Computed values

When the (210) facet of Al3 N4 Ti1 (Pm-3m, no. 221) (outermost layer Al2N2, subsurface AlTiN2 and, on the other side, outermost layer AlTiN2, subsurface Al2N2) is calculated with DFT-r2SCAN, the mean surface energy is 2.21 J/m² and the mean tensile surface stress averaged over directions is 2.1 N/m. We ran DFT-r2SCAN on the (130) facet of Co1 Fe5 (Cmmm, no. 65) (outermost layer 3 Fe, subsurface Fe2Co and, on the other side, outermost layer Fe2Co, subsurface 3 Fe) and found that its mean surface energy is 2.64 J/m² and its mean tensile surface stress averaged over directions is 2.1 N/m. We ran DFT-r2SCAN on the (10-11) facet of hexagonal Laves phase YOs2 (outermost layer Os, subsurface YOs and, on the other side, outermost layer YOs, subsurface Y) and found that its mean surface energy is 2.31 J/m² and its mean tensile surface stress averaged over directions is 3.1 N/m. We ran DFT-r2SCAN on the (11-20) surface of La3PdAg2In3 (P-62m) (ending in 2 In over PdAg2 and, on the other side, ending in In over 2 La) and found that its mean surface energy is 0.99 J/m² and its mean tensile surface stress averaged over directions is 0.6 N/m. We ran DFT-r2SCAN on the (001) facet of In1 O14 P4 Sb1 (Pna21, no. 33) (outermost layer 2 O, subsurface O and, on the other side, outermost layer O, subsurface O and O) and found that its mean surface energy is 1.01 J/m², its filled surface states above valence top is 2.18 eV, its empty surface states below conduction bottom is 1.12 eV and its mean tensile surface stress averaged over directions is 1.5 N/m. We ran DFT-r2SCAN on the (100) facet of Hg1 S4 Zn3 (Pmn21, no. 31) (outermost layer HgZnS2, subsurface S and, on the other side, outermost layer S, subsurface 2 Zn) and found that its mean surface energy is 0.41 J/m² and its mean tensile surface stress averaged over directions is 0.1 N/m. When the (110) surface of Cu2AuPSe4 (I-42m) (ending in AuPSe2 over Se and, on the other side, ending in Se over 2 Cu) is calculated with DFT-r2SCAN, the mean surface energy is 0.27 J/m² and the mean tensile surface stress averaged over directions is 0.8 N/m. When the (101) facet of Be12 Nb1 (I4/mmm, no. 139) (outermost layer a half-occupied layer of Be, subsurface Be and 4 Be and, on the other side, outermost layer a half-occupied layer of Be, subsurface NbBe4) is calculated with DFT-r2SCAN, the mean surface energy is 2.47 J/m² and the mean tensile surface stress averaged over directions is 1.5 N/m. We ran DFT-r2SCAN on the (001) facet of N2 Ti4 Zn1 (Cmcm, no. 63) (outermost layer Ti, subsurface N and, on the other side, outermost layer TiZn, subsurface Ti) and found that its mean surface energy is 2.28 J/m² and its mean tensile surface stress averaged over directions is 3.6 N/m. We ran DFT-r2SCAN on the (310) surface of Ti3MoN4 (Pm-3m) (ending in Ti2N2 over TiMoN2 and, on the other side, ending in TiMoN2 over Ti2N2) and found that its mean surface energy is 1.70 J/m² and its mean tensile surface stress averaged over directions is 2.2 N/m. When the (10-10) surface of Pt2In3 (P-3m1) (ending in PtIn over PtIn and, on the other side, ending in In over PtIn) is calculated with DFT-r2SCAN, the mean surface energy is 1.03 J/m² and the mean tensile surface stress averaged over directions is 1.5 N/m. When the (411) surface of Sr2YCu2GaO7 (Ima2) (ending in Sr over Cu2O4 (out of Cu2O5) and Y2O and, on the other side, ending in O over O (out of Cu2O5) and Sr) is calculated with DFT-r2SCAN, the mean surface energy is 1.12 J/m² and the mean tensile surface stress averaged over directions is 1.3 N/m. When the (11-23) facet of neodymium ferroborate (NdFe3(BO3)4) (R32, no. 155) (outermost layer O, subsurface 2 O, O and Nd and, on the other side, outermost layer O, subsurface 2 O and B) is calculated with r2SCAN+U, the mean surface energy is 1.05 J/m², the filled surface states above valence top is 0.65 eV, the empty surface states below conduction bottom is 0.57 eV and the mean tensile surface stress averaged over directions is 1.2 N/m. We ran DFT-r2SCAN on the (100) surface of Ba2SmCu3O7 (Pmmm) (ending in Cu3O5 over Ba2SmO2 and, on the other side, ending in Ba2SmO2 over Cu3O5) and found that its mean surface energy is 1.39 J/m² and its mean tensile surface stress averaged over directions is 1.5 N/m. We ran DFT-r2SCAN on the (100) surface of Pd3In (Pm-3m) (ending in PdIn over 2 Pd and, on the other side, ending in 2 Pd over PdIn) and found that its mean surface energy is 1.43 J/m² and its mean tensile surface stress averaged over directions is 1.9 N/m. When the (110) facet of Fe6 Ga5 (C2/m, no. 12) (outermost layer a half-occupied layer of Ga, subsurface FeGa and, on the other side, outermost layer a half-occupied layer of Ga, subsurface Fe) is calculated with DFT-r2SCAN, the mean surface energy is 1.84 J/m² and the mean tensile surface stress averaged over directions is 1.5 N/m.